Calculated properties

## β-Si<sub>3</sub>N<sub>4</sub>(10-10) with surface densities of 4.5 nm⁻² for NH<sub>2</sub> and 4.5 nm⁻² for NH, band of the N-H stretch of hydrogen-bonded NH2 bonded to Hf and Si (one mode per cell) at the reacting site after the step N-H* + HfCl4 → N-HfCl3* + HCl, 1.3 nm² cell
r²SCAN+rVV10 results
remark: such values missed their lab check in r2SCAN+rVV10; the product may have lower forms; rough for a hydrogen-bonded group
anharmonic frequency (Morse estimate): 2781 cm⁻¹